Simulation summary

B₂CTe, two-dimensional (2D) nanosheet, bilayer, 180° twist, B on top of B by rev-vdW-DF2 => lattice parameter along the a axis 3.072 Å, nearest-neighbor distance averaged over all atoms 1.794 Å, thickness between the outermost atoms 9.333 Å, center-to-center interlayer distance 6.258 Å
monoclinic ordered Cd₀.₇₅Zn₀.₂₅S₀.₅Se₀.₅ (Pm) by PBEsol => lattice parameter along the a axis 6.775 Å, cell length b 4.098 Å, c 7.135 Å, ρ 5.237 g/cm^3, nearest-neighbor distance averaged over all atoms 2.466 Å, β (conventional cell) 90.07 degrees
NiSO, two-dimensional (2D) nanosheet, bilayer, 180° twist, O on top of Ni by rev-vdW-DF2 => lattice parameter along the a axis 3.065 Å, nearest-neighbor distance averaged over all atoms 2.047 Å, thickness between the outermost atoms 6.790 Å, center-to-center interlayer distance 4.631 Å
WSSe, two-dimensional (2D) nanosheet, parallel bilayer, S-on-Se stacking by PBE+D3(BJ) => lattice parameter along the a axis 3.217 Å, nearest-neighbor distance averaged over all atoms 2.454 Å, thickness between the outermost atoms 10.10 Å, center-to-center interlayer distance 6.836 Å